DFT results

Compound	System	Theory	Remark	Result
reaction C2H4* → 2 CH2* on Al-terminated D023-ZrAl3(110)	-	optB88-vdW//rev-vdW-DF2	not checked against measurements	reaction energy (each species adsorbed separately) -0.62 eV
reaction Al(iPr-amd)I* → AlI* + iPr-amd* on Al/Cu-terminated η2-CuAl(001) (axes b < c < a)	iPr-amd: N,N'-diisopropylacetamidinate	RPBE//rev-vdW-DF2	this method puts whole depositions too far uphill	reaction energy (each species adsorbed separately) -0.26 eV
the reaction Al(CH3CH(CH2)CH3)F2* → AlF2* + CH3CH(CH2)CH3* on Al/Ru-terminated RuAl(110)	-	r²SCAN+rVV10//rev-vdW-DF2	this method puts whole depositions too far uphill; the slab's lower magnetic state isn't used	reaction energy (each species adsorbed separately) -0.34 eV
reaction NH3* + I* → NH2* + HI* on the Mo(111) surface	-	r²SCAN+rVV10//rev-vdW-DF2	not checked against measurements	reaction energy (each species adsorbed separately) 1.87 eV
CH2CHCH2(a) → CH2CHCH(a) + H(a) on TiN(100)-N/Ti	-	r²SCAN+rVV10//rev-vdW-DF2	not checked against measurements	reaction energy (each species adsorbed separately) 1.52 eV
BF* + * → B* + F* on Pt(111), with * a surface site	-	optB88-vdW//rev-vdW-DF2	not checked against measurements	reaction energy (each species adsorbed separately) 2.74 eV
MoCl5* + SiCl3* → MoCl4* + SiCl4* on Mo/Si-terminated t-MoSi2(110)	-	rev-vdW-DF2	this method puts whole depositions too far uphill	reaction energy (each species adsorbed separately) -0.06 eV
the reaction CH3CHCH2* → CH2CHCH2* + H* on Al-terminated NiAl(100)	-	rev-vdW-DF2	not checked against measurements	reaction energy (each species adsorbed separately) -0.33 eV
the reaction CH* → C* + H* on Si-terminated tetragonal WSi2(112) precovered with 4.8 Cl per nm²	1.24 nm² cell	rev-vdW-DF2	not checked against measurements	reaction energy (each species adsorbed separately) 1.21 eV
hydroxylated α-Al2O3(0001) surface (15.3 bridging OH nm⁻²)	reaction O-H* + (O)2AlMe* → (O)3Al* + CH4 (later ligand exchange; following O-H* + AlMe3 → O-AlMe2* + CH4 and then O-H* + O-AlMe2* → (O)2AlMe* + CH4; the grafted Al is bonded to two O and one OH of the surface), 1.37 nm² cell	rev-vdW-DF2//r²SCAN+rVV10	not checked against measurements	reaction energy (to the separated products) 0.10 eV; reaction energy (to the separated products, at the best site found) -0.04 eV; reaction energy (to the adsorbed products, before desorption) -0.07 eV; desorption energy of the gaseous product 0.17 eV
Si(001)-(2×1), bare except at the reaction site	reaction I* + H* → HI(g) (recombinative desorption) at facing atoms of two dimer rows (Si-I and Ge-H), 2.36 nm² cell	r²SCAN+rVV10	not checked against measurements; a state with two lone dangling bonds may have a lower, spin-polarized form	reaction energy (to the separated products) 2.40 eV
hydroxylated wurtzite ZnO(0001) bearing 5.6 bridging OH groups per nm²	reaction O-H* + O-ZnMe* → (O)2Zn* + CH4 (later ligand exchange; following O-H* + ZnMe2 → O-ZnMe* + CH4; the grafted Zn is bonded to one O and one OH of the surface), 1.08 nm² cell	rev-vdW-DF2//r²SCAN+rVV10	not checked against measurements; may be largely strain; the polar slab has an unscreened field	reaction energy (to the separated products) 0.91 eV; reaction energy (to the adsorbed products, before desorption) 0.81 eV; desorption energy of the gaseous product 0.10 eV
beta-ZrF4 (-111)	ligand transfer F* + Zn(C2H5)2 → C2H5* + ZnF(C2H5), which hands C2H5 to a top Zr atom (originally bonded to 6 F), 1.80 nm² cell	r²SCAN+rVV10	not checked against measurements; the product has a lower form	reaction energy (from the separated reactants to the separated products) 1.84 eV; desorption energy of the gaseous product 2.26 eV
β-Si3N4(0001) at surface densities of 6.0 F nm⁻² and 6.0 NH nm⁻²	etch step (*N)2SiF2 + COF2(g) → (*N)SiF3 + *N(COF) (COF2 breaking the Si-N back bond; once the site has reacted with 1 HF; the site also has a dative bond to *NH2), 1.50 nm² cell	r²SCAN+rVV10	not checked against measurements; other bonds change too	reaction energy (from the separated reactants to the product, at the best site found) -0.50 eV
hydroxylated monoclinic HfO2(-111), with 2.3 terminal OH, 2.3 bridging OH and 2.3 H2O per nm²	reaction O-H* + Si2Cl6 → O-Si(SiCl3)Cl2* + HCl (first ligand exchange; SiCl3 = trichlorosilyl), 1.31 nm² cell	HSE06-D3(BJ)//r²SCAN+rVV10	not checked against measurements; other bonds change too	reaction energy (from the separated reactants to the separated products) -0.92 eV; reaction energy (from the separated reactants to the adsorbed products, before desorption) -1.49 eV; desorption energy of the gaseous product 0.57 eV
amorphous InGaZnO4	reaction Zn-O + H2 → Zn-H + H-O of one molecule with one Zn-O bond, at one 2.06 Å bond picked as typical, with the attacked Zn bonded to 5 O, and the leaving O to 2 Zn and 2 In at angles of 84°, 115° and 138° to the bond	PBE0-D3(BJ) on r²SCAN+rVV10 geometries	the same calculation in r2SCAN+rVV10 missed its lab check on reaction energies; a learned potential made the glass; other bonds change too; the search is unsure in glasses with a metal; reducing the cations instead may be far more favourable	reaction energy (from the free gas and the empty glass, negative if favourable) 1.04 eV